Simulation summary

r2SCAN meta-GGA run on Zn5HgS6 (P1) finished: density = 5.344 g/cm³, average nearest-neighbor distance ⟨dNN⟩ = 2.360 Å, lattice parameter a = 3.841 Å, cell parameter along the b axis = 6.578 Å, unit cell dimension c = 9.601 Å, first-shell ⟨d⟩ at the S site = 2.411 Å
r2SCAN meta-GGA run on KCaHf2O6 (Cmmm) finished: density = 6.499 g/cm³, average nearest-neighbor distance ⟨dNN⟩ = 2.180 Å, lattice parameter a = 8.135 Å, cell parameter along the b axis = 8.159 Å, unit cell dimension c = 4.097 Å, mean Hf-site bond distance (CN = 6) = 2.058 Å